Q: What does PBE give for rhombohedral copper antimony diselenide (CuSbSe2) [R3m] (remark: doubtful)?
A: The a is 4.121 Å and the unit-cell parameter c is 21.65 Å.

Task: estimate the PBEsol result for a sheet of titanium disulfide (TiS2).
Answer: a 3.352 Å, average nearest-neighbor distance ⟨dNN⟩ 2.403 Å and thickness between the outermost atoms 2.848 Å

Q: What does r2SCAN+D3(BJ) give for RuO4 [C2/c] (at 2 GPa)?
A: The a is 8.890 Å, the lattice constant b is 4.171 Å, the unit-cell parameter c is 8.036 Å, the crystal density is 4.119 g/cc, the average nearest-neighbor distance ⟨dNN⟩ is 1.687 Å and the shortest O–X distance (X in the first shell) is 1.687 Å.
In experiments on RuO4 (monoclinic, C2/c) at ambient pressure, the density is 3.29 g/cm³ (relative density).

Task: estimate the PBE result for trigonal Y3Sc2InN6 [P3m1].
Answer: a 3.371 Å, unit-cell parameter c 16.32 Å, crystal density 5.743 g/cc and average nearest-neighbor distance ⟨dNN⟩ 2.356 Å

Task: estimate the r2SCAN result for aluminum nitride (AlN) (biaxial ε∥ = +0.75%, (0001) plane).
Answer: a 3.130 Å, unit-cell parameter c 4.958 Å, crystal density 3.236 g/cc, average nearest-neighbor distance ⟨dNN⟩ 1.897 Å, shortest N–X distance (X in the first shell) 1.897 Å and maximum first-shell N–neighbour separation r_max 1.902 Å
In experiments on AlN (hexagonal, P63mc), a = 3.111, c = 4.974 Å (ceramic, after sintering at 4.95 GPa and 1700 C, X-ray diffraction). In experiments on unstrained AlN (hexagonal, P63mc), the density is 3.26 g/cm³ (theoretical).

Task: estimate the PBE result for monoclinic PbBi [C2/m] (+0.5% [100] uniaxial strain).
Answer: a 16.00 Å, lattice constant b 4.742 Å, unit-cell parameter c 7.402 Å, crystal density 9.871 g/cc, average nearest-neighbor distance ⟨dNN⟩ 3.194 Å and shortest Pb–X distance (X in the first shell) 3.150 Å

Task: estimate the PBEsol result for trigonal Co2OTe [P3m1] (+3.6% [11-20] uniaxial strain).
Answer: a 3.392 Å, unit-cell parameter c 5.752 Å, crystal density 7.369 g/cc, average nearest-neighbor distance ⟨dNN⟩ 2.007 Å, shortest O–X distance (X in the first shell) 1.821 Å and maximum first-shell O–neighbour separation r_max 1.995 Å

Q: What does PBE give for orthorhombic VCrIrB2 [Cmcm]?
A: The a is 2.944 Å, the lattice constant b is 10.11 Å and the unit-cell parameter c is 13.48 Å.